First-principles data

gamma-Cu$_{3}$Sn (Fm$\bar{3}$m, No. 225) by r2SCAN meta-GGA => optical transmission window width above the lowest-energy plasmon 2.40 eV, width of the hyperbolic energy window 0.00 eV, chroma √(a*² + b*²) 2, lightness L* 82, a* (CIE 1976 L*a*b*) -2, color coordinate b* -1
AgBr$_{2}$Li (Pmc2$_{1}$, No. 26) by HSE06 hybrid DFT => calculated minimum direct band gap 3.73 eV